formula & case & theory & remark & result \\
\hline
a free-standing (001) film of 6 cation layers cut from tetragonal (P42/nmc) Hf0.5Zr0.5O2 & indexed on a 3.6 × 3.6 × 5.2 Å cell, Hf and Zr in alternate planes, at +1.5% biaxial strain, bare & r²SCAN+rVV10 & the same calculation in HSE06 missed its lab check; it may have no barrier to the lower form; only metastable; the k-mesh can miss a band edge & ionization energy (IE) from the bulk VBM to the mean vacuum level of the two faces 7.92 eV \\
vacuum-separated ZrO2 (101) slab containing 8 cation planes and constructed from the tetragonal structure (space group P42/nmc) & Miller indices refer to a 3.6 × 3.6 × 5.2 Å cell, 4 O per 45 Å² cell on each surface replaced by 2 F each & r²SCAN+rVV10 & not checked against measurements; it may have no barrier to the lower form; only metastable; the k-mesh can miss a band edge & surface ionization potential on the side where the vacuum level lies lower 8.29 eV; electron affinity (E_vac − E_C), lower-E_vac surface 4.03 eV \\